First-principles data

Formula	Symmetry	Case	Theory	Remark	Density of states within about 0.2 eV of the Fermi energy [states/eV per atom]
CaYS₂	-	thin (110)-oriented layer, approximately 11 Å thick, {100} in cubic notation, with barium replacing the outermost calcium	AM05	doubtful: the pseudopotential, basis or grid may have caused an error	0.468
monoclinic BaAg₂Bi₂	P2₁/m	-	HSE06 hybrid DFT	-	0.319